Computed values

| formula | symmetry | method | elastic stiffness coefficient c11 [GPa] | elastic stiffness coefficient c12 [GPa] | elastic stiffness coefficient c44 [GPa] |
|---|---|---|---|---|---|
| LiYAuGa | F-43m, cubic | PET-OMat-S (machine-learned potential) | 60.06 | 61.05 | 9.80 |